Calculated properties

At the r²SCAN level, Mg3CdS4 in Pmn21 (temperature: 300) shows a c-axis κ_lat at 300 K from first-principles Boltzmann transport (r²SCAN) of 9.70 W m-1 K-1.
According to r2SCAN+rVV10, AgGa2AsSe2 in I-4m2 (temperature: 300, grain: 1) has a c-axis κ_lat at 300 K from first-principles Boltzmann transport (r²SCAN) of 0.73 W m-1 K-1.